Computed values

the reaction CH3CH(CH3)NC(C)NCH(CH3)CH3* → CH3CH(CH3)NCC* + CH3CH(CH3)N* on Co/Si-terminated CoSi2(110) / rev-vdW-DF2 (remark: this method missed its lab check) / activation barrier from the adsorbed reactant: 0.75 eV
h-BN, pair made of a magnesium substitutional on boron and a magnesium substitutional on boron (Mg_B–Mg_B), at the measured lattice, charge 0, atom: N with 1 B at 1.46 Å, 1 N at 1.57 Å and 2 Mg at 2.03 to 2.08 Å, 1.0 Å from the defect / r²SCAN / Bader charge of N (ground state): -1.44 e / change in the Bader charge of N (from the perfect crystal): 0.78 e
subsurface nitrogen occupying an interstitial position in Pt(111), N coverage 10.6 atoms/nm² (5 per cell), most weakly bound atom at its most stable subsurface site within 2.15 Å of the surface, the rest staying adsorbed / BEEF-vdW on rescaled rev-vdW-DF2 geometries (remark: the same calculation in rev-vdW-DF2 missed its lab check on pure metals; reference state: metastable, as a structure with two adatoms bonded lies lower) / energy relative to N on the surface: 0.16 eV
polar o-phase (Pca21) HfO₂ (010) film with 6 layers of metal ions and vacuum on both sides, c as the polar axis, unpassivated / HSE06 on r2SCAN+rVV10 geometries (remark: not checked against measurements; it may have no barrier to the lower form; only metastable) / surface energy (mean of both faces): 1.9 J/m2 / energy relative to the bulk monoclinic (P21/c) phase: 600.4 meV per cation / magnitude of the difference between its faces' vacuum levels: 0.00 eV
antipolar Pbca phase of ZrO₂ with La substituted on 6.25% of the cation sites and 1.56% of the O sites vacant for charge compensation, in-plane lattice fixed to the polar phase's (111) plane at 0% biaxial strain, most stable orientation of this phase, one Zr₃₀La₂O₆₃ special quasirandom structure / r2SCAN+rVV10 (remark: not checked against measurements) / calculated band gap (counting any defect levels): 4.0 eV
monoclinic ZrO₂ in #14, nitrogen interstitial (Nᵢ), net magnetization 0 μB (q = +3), 1 μB (q = +2) / HSE (remark: such energies were too low in their lab check) / vertical emission energy if radiative (electron capture at charge +3): 2.72 eV
rhombohedral ZnInGaO₄ in #160, lithium substitutional on gallium (Li_Ga), ordered approximant, net defect charge -2 e, 1×10²⁶ defects/m³, e-ph scattering omitted / r2SCAN + T-matrix and Boltzmann transport (remark: this method missed its lab check on dopants that give free carriers; the defect's scattering is probably a little low; the real, disordered material conducts heat much less well) / lattice thermal conductivity at 300 K (along c): 14.9 W/(m K)
alpha-Al₂O₃, pair made of a carbon substitutional on oxygen and an oxygen-site vacancy (C_O–V_O), charge -1, C1 symmetry, local vibrational mode: the highest of 2 / RPBE at r2SCAN's lattice (remark: its lab check passed, but had no case like this) / harmonic wavenumber: 1051 cm-1